Within PBEsol+DMFT, Fe16Pt15Sb in I4/mmm is found to have a largest screened d-shell local moment in the paramagnetic phase of 2.661 μB and a maximum equal-time d-shell moment of 2.865 μB.
HfAuIn in Cmcm was studied in r2SCAN meta-GGA, where its a-axis lattice constant equals 3.432 Å, its lattice constant b equals 21.99 Å, its lattice parameter c equals 3.425 Å, its ρ equals 12.60 g/cc, its avg. NN distance r_NN equals 2.910 Å and its shortest interatomic distance equals 2.863 Å.
AgInSeSO8 in Cm was studied in DFT (PBEsol), where its bulk modulus B_0 equals 36 GPa.
A neutral Co-on-Ru antisite in Ti3MoRuCo in P4mm (24-atom cell, from the pure elements) was studied in PET-OMat-S (machine-learned potential), where its energy of formation equals 0.7 eV.